First-principles data

formula  symmetry  case  theory  remark  result
gaseous Ni(acac)  -  name: (acetylacetonato)nickel  B2GP-PLYP-D3(BJ)//ωB97X-D3(BJ)  not checked against measurements  vertical ionisation energy (VIE) 7.85 eV; adiabatic ionization potential 7.71 eV; vertical electron affinity 0.12 eV; electron affinity E(optimized neutral) − E(optimized anion) 0.26 eV; VDE (anion) 0.54 eV
chlorinated monoclinic HfO2(-111), with 9.2 Cl per nm²  -  reaction Hf* + Cl* + Hacac(g) → Hf(acac)* + HCl(g) at a top Hf atom (originally bonded to 4 O and 3 Cl), 1.31 nm² cell  rev-vdW-DF2//r²SCAN+rVV10  not checked against measurements; includes the strain of a crowded layer; may include a rearrangement of the surface  ligand-uptake reaction energy -1.37 eV
the gas-phase reaction Al(CH3)3 + cyclo[OSiH2OSiH2OSiH2] → Al(OSiH2OSiH2OSiH2CH3)(CH3)2  -  second reactant: a molecular model of a siloxane ring of three Si; surface modeled: silica  transition-state theory with Eckart tunneling on ωB97M-V//ωB97X-D3(BJ)  not checked against measurements  log10 of the per-collision reaction probability at 100 °C in the high-pressure limit -9.5; log10 of the per-collision reaction probability at 200 °C in the high-pressure limit -8.6; log10 of the per-collision reaction probability at 300 °C in the high-pressure limit -8.0; log10 of the per-collision reaction probability at 400 °C in the high-pressure limit -7.6
hafnium  P63/mmc  1/3[1-100](0001) slip, under 3% compressive strain along the plane's normal, counting the work against that constant stress  r2SCAN  -  magnitude of the slip vector 1.847 Å